r²SCAN + T-matrix and Boltzmann transport gives carbon-site rhodium in zinc-blende silicon carbide (charge +1, no free-carrier scattering, 1e20 defects/cm³) (remark: this method missed its lab check on dopants that give free carriers; the defect's scattering is probably a little low; may not be converged in the phonon mesh) a κ_ph at 300 K for a 20 nm phonon-boundary scattering length of 29.6 W/m-K, a κ_ph at 300 K for a 100 nm phonon-boundary scattering length of 66.2 W/m-K and a κ_ph at 300 K for a 1000 nm phonon-boundary scattering length of 112 W/m-K.